Compound; Space group; System; Theory; Substitution energy [eV]
tetragonal ordered PtCoSi0.5Ge0.5; P4mm; aluminum-for-silicon substitution, site fraction 1/4; r2SCAN+rVV10; 0.06
orthorhombic Na1 P2 S6 Sc1; Fdd2; magnesium-for-scandium substitution, site fraction 1/4; r2SCAN; 3.39